Simulation summary

Crystal  Symmetry  System  Theory  Remark  Result
GeSiO4  P21/c  -  PBE+D3  -  calculated smallest direct gap 2.704 eV
trigonal WTaSe$_2$Te$_2$  P3m1, #156  bismuth atom occupying a tellurium lattice site (next to 3 Ta), 1 in 8  PBE+D3(BJ)  doubtful: the average over energy may be far from the value at the Fermi level itself, and can even change the other way  density of states within about 0.4 eV of the Fermi level 0.366 states/eV per atom
trigonal CuAl$_2$  P$\bar{3}$m1, #164  (10$\bar{1}$0) surface plane, 12.3 Å film  DFT-PBEsol  -  mean distance to the nearest neighbour 2.485 Å; distance between the film's outermost nuclei 11.02 Å; shortest distance between two atoms 2.453 Å
triclinic In$_2$PO$_5$  P$\bar{1}$, #2  nitrogen atom occupying an oxygen lattice site (site 3 of 5), 1 in 20  DFT-PBE  -  net spin moment of the cell 1 μB; largest spin moment on one atom 0.067 μB
rhombohedral GeSb$_2$Se$_2$Te$_2$  R3m, #160  sheet, 2 layers  optB88-vdW  doubtful: the gap is so narrow that the bands may be crossed or inverted  calculated smallest direct gap 0.171 eV
cubic PbCoIrCr  F$\bar{4}$3m, #216  (110) surface plane, 4.5 Å film  DFT-PBE  doubtful: the run may have ended in a false, metastable or unconverged electronic or spin state  density of states within about 0.2 eV of the Fermi level 1.429 states/eV per atom; spin polarisation near the Fermi level 27.30 %; largest spin moment on one atom 1.692 μB
trigonal ZnBeO$_2$  P3m1, #156  (11$\bar{2}$0) surface plane, 4.5 Å film  optB86b-vdW  doubtful: it includes the strain energy of another functional's geometry  surface energy 1.0 J/m²
monoclinic ScInO$_3$  C2/m, #12  (001) surface plane, 19.7 Å film  DFT-PBE  -  electron affinity 3.6 eV
tetragonal Ni$_2$RuSi$_6$  I4/mmm, #139  (100) surface plane, 7.8 Å film  DFT-r2SCAN  -  work function 4.8 eV
KMo2AgC2  P-6m2  In substituting for Ag, 1 in 4  MACE-MPA-0 (machine-learned potential)  -  substitution energy -0.6 eV
PbAg  -  (110) film, about 13 Å thick  BLYP  -  calculated band gap 0.0 eV
L10 PtCo  P4/mmm, #123  (110) surface plane, 11.4 Å film  DFT-PBE  -  magnetic moment 1.2 μB per atom
trigonal PbSi$_2$Ge$_3$  P3m1, #156  neutral germanium-on-lead antisite, 24-atom cell  DFT-PBE  -  density of states within about 0.4 eV of the Fermi level 0.144 states/eV per atom
monoclinic MgCaC$_2$N$_4$  C2/m, #12  strontium atom occupying a calcium lattice site, 1 in 4  HSEsol  -  calculated widest gap near the Fermi level 4.639 eV; calculated gap between filled and empty levels 4.639 eV
CoAuSi2  Pmn21  (100) surface, 3.5 Å film  DFT-PBEsol  -  surface energy 1.4 J/m²
monoclinic ordered Hf$_{0.8}$Zr$_{0.2}$S$_2$  C2/m, #12  sheet, 1 layer  PBE+D3(BJ)  -  cleavage energy 0.4 J/m²